Simulation summary

hydroxylated (101) face of α-cristobalite SiO2 with 4.9 OH nm⁻² present as single silanols, band of the O-H stretch of OH bonded to Hf (the 2nd highest in wavenumber of 3 such; one mode per cell) at the reacting site before the step Hf-O-H* + GaMe3 → Hf-O-GaMe2* + CH4 (earlier: HfCl4 binds at O-H and loses Cl as HCl, then H2O replaces the grafted group's Cl with OH, releasing HCl (three times)), slab model with a cell area of 1.6 nm²
functional: PBEsol
remark: such values missed their lab check in r2SCAN+rVV10
harmonic frequency: 3752 cm^-1